First-principles data

1. As2S5 [Fdd2]: r2SCAN+rVV10 depth of the self-trapped hole's level 0.60 eV, hole self-trapping energy 0.15 eV
2. RbGa3O5 [Pmma]: r²SCAN depth of the self-trapped hole's level 1.86 eV, hole self-trapping energy 0.74 eV
3. NH4C2HO4N6 [P21/c]: r2SCAN+rVV10 depth of the self-trapped hole's level 1.13 eV, hole self-trapping energy 0.50 eV
4. Hf3ZrO8 [P-1]: r²SCAN depth of the self-trapped hole's level 1.28 eV, hole self-trapping energy 0.39 eV, depth of the level of a hole self-trapped on O 1.28 eV
5. Na3Ge3TaSi2O14 [P1]: r²SCAN depth of the self-trapped hole's level 2.60 eV, hole self-trapping energy 1.08 eV
6. Rb2(NO2)Br [Amm2]: r²SCAN depth of the self-trapped hole's level 3.28 eV, hole self-trapping energy 1.54 eV
7. BiMg2VO6 [Cmcm]: r²SCAN depth of the self-trapped hole's level 1.94 eV, hole self-trapping energy 0.39 eV
8. Cs2WO(O2)F4 [Cc]: r2SCAN+rVV10 depth of the self-trapped hole's level 2.78 eV, hole self-trapping energy 1.28 eV
9. Rb4Nb4SbO6(B2O5)3(BO3) [P1]: r²SCAN depth of the self-trapped hole's level 2.37 eV, hole self-trapping energy 1.12 eV
10. TmCuO2 [R-3m]: r²SCAN depth of the self-trapped hole's level 0.63 eV, hole self-trapping energy 0.07 eV
11. Ca9CdO10 [C2/m]: r²SCAN depth of the self-trapped hole's level 1.10 eV, hole self-trapping energy 0.40 eV
12. K15Ga7Al8O28(NH2)F3 [P1]: r²SCAN depth of the self-trapped hole's level 2.77 eV, hole self-trapping energy 1.31 eV
13. Mg3Zn12AlOF31 [P1]: r2SCAN+rVV10 depth of the self-trapped hole's level 3.17 eV, hole self-trapping energy 1.54 eV
14. K3PdH3 [P42/mnm]: r²SCAN depth of the self-trapped hole's level 1.30 eV, hole self-trapping energy 0.61 eV
15. Rb6Al3H4F11 [P-42m]: r²SCAN depth of the self-trapped hole's level 3.74 eV, hole self-trapping energy 1.52 eV
16. Zn2TiO4 (zinc orthotitanate) [Imma]: r²SCAN depth of the self-trapped hole's level 1.16 eV, hole self-trapping energy 0.34 eV